Simulation summary

Task: estimate the DFT-r2SCAN result for magnesium- and silicon-codoped wurtzite AlN, with 8.33% and 8.33% of cation sites occupied, respectively ((0001) film, +2% biaxial strain, one Al₄₀Mg₄Si₄N₄₈ SQS) (remark: the same calculation in r2SCAN+rVV10 missed its lab check).
Answer: electronic dielectric constant in the basal plane 4.26 and extraordinary component of the high-frequency dielectric tensor, E ∥ c 4.42